According to RPBE on r2SCAN geometries, Cd diffusing by the vacancy mechanism in PtAl$_{2}$ in No. 225 (substitutional on the Al site, paired with V_Al) (remark: the same calculation in r2SCAN missed its lab check) has an E$_{a}$ for diffusion at constant c$_{v}$ of 0.71 eV.
At the HSE06 level, Se$_{\mathrm{Sb}}$ in zinc-blende GaSb in No. 216 (remark: a further charge may be stable; this method missed its lab check) shows a highest stable charge state of 1 e and a lower end of the stable charge-state range of 0.00 e.
According to RPBE + defect scattering theory, the rearranged defect that began as C on Pt's site in PtSi in Pnma (remark: not checked against measurements; the crystal distorts easily, so it may depend on the cell; a host atom left its site as it relaxed) has a direction-averaged residual resistivity per atomic percent in the dilute limit of 44.3 μΩ cm per at.%.
According to r2SCAN, an O atom (bonded to 3 In and 1 Zn; 3.95 Å from the defect) at an O vacancy (charge 0; the missing O was bonded to 3 In; nearest metals In at 1.6 Å, In at 2.0 Å, In at 2.1 Å, Zn at 3.6 Å and Zn at 3.6 Å) in amorphous In-Zn mixed oxide with a molar In-to-Zn ratio of 2:1 (remark: such values missed their lab check; a learned potential made the glass) has a NQCC C_Q for ¹⁷O of 5.35 MHz and an EFG asymmetry parameter η of 0.20.
According to r2SCAN, an added Mo atom in a-Ge$_{2}$As$_{3}$Se$_{5}$ (q = 0, average of the lowest-energy sites of the cells) (remark: this method missed its lab check; a learned potential made the glass; the guest binds to a flaw of the glass in some cells) has a nearest-neighbour distance from Mo of 2.51 Å.
At the LAK on r2SCAN geometries level, an O atom (bonded to 1 In and 2 Ga; 2.83 Å from the defect) at an O vacancy holding one H (charge +1; as H on metal; the missing O was bonded to 1 In and 3 Ga; nearest metals Ga at 1.9 Å, Ga at 1.9 Å, Ga at 2.4 Å, In at 2.7 Å and Ga at 3.2 Å) in amorphous In-Ga mixed oxide with a molar In-to-Ga ratio of 1:2 (remark: such values missed their lab check; a learned potential made the glass; the sign means little, as η is near 1) shows a NQCC C_Q for ¹⁷O of -4.68 MHz.
At the RPBE at r2SCAN's lattice level, the V$_{\mathrm{As}}$-C$_{\mathrm{As}}$ associate in zinc-blende GaAs in No. 216 (charge state 0, C1 symmetry) shows a C–Ga separation averaged over 3 neighbours of the defect's carbon atom (64-site supercell, single-k-point sampling) of 2.031 Å.
At the LDA level, an untwisted (0°) GaS bilayer with AbbA BccB interlayer registry (compressive normal stress of 1 GPa across the layers, letters run bottom to top, capital letters denote anions) (remark: not checked against measurements) shows a van der Waals gap (distance between facing atomic planes) of 2.858 Å, a ΔV (top vacuum − bottom vacuum) of -32.5 mV, an interlayer shear mode frequency in the rigid-layer approximation of 21.5 cm⁻¹, a rigid-layer LBM frequency of 38.5 cm⁻¹ and a V$_{top}$ − V$_{bottom}$ (mean electrostatic potential at each layer's atoms) of -33.5 mV.
According to LC-ωPBE-D3(BJ)/SMD//B3LYP-D4, Si(NHSiH$_{3}$)$_{2}$(OH)-NHSiH$_{3}$ + CH3COOH in aqueous solution, Si-N bond cleavage (silicon nitride cluster model) (extra explicit waters: 3, etchant: 1 M, mechanism: associative, path: alternative to the lowest found) (remark: this method missed its lab check; ωB97M-V's Si-N barriers are far below those from measured etch rates) has a maximum Gibbs energy rise from the reactants or any minimum to a later transition state at 25 °C of 60.4 kJ mol⁻¹.
According to transition-state theory on r2SCAN+rVV10, a single titanium adatom on copper (111) subjected to 1.5% in-plane biaxial compression (remark: not checked against measurements; only a scale, as the barrier is under 3 kT) has a Γ$_{hop}$ per path in the easiest direction at 25 °C of 1.9e+12 s⁻¹, a Γ$_{hop}$ per path in the easiest direction at 100 °C of 1.9e+12 s⁻¹, a Γ$_{hop}$ per path in the easiest direction at 250 °C of 1.9e+12 s⁻¹ and a Γ$_{hop}$ per path in the easiest direction at 400 °C of 1.9e+12 s⁻¹.
At the TASK level, N on O's site with added H near the interface of amorphous SiO2 on amorphous InGaZnO4 (model 2) (6.4 Å into the amorphous InGaZnO4 from interface 1) (remark: one site in one model; one charge is only metastable; the glass itself may hold the carrier; its depth differs with its charge; the same calculation in HSE06 missed its lab check) shows a (+1/0) charge transition level above the VBM of amorphous InGaZnO$_{4}$ of -0.12 eV.
At the binary-encounter-Bethe (BEB) theory on G0W0 levels//ωB97X-D3(BJ) level, gaseous Te(SiMe3)F (name: fluoro(trimethylsilyl)tellurium) (remark: not checked against measurements) shows a total EI cross section (70 eV) of 19.1 Å², a total EI cross section (100 eV) of 18.3 Å², a total EI cross section (200 eV) of 14.2 Å², a total EI cross section (500 eV) of 8.22 Å² and a total EI cross section (1000 eV) of 4.95 Å².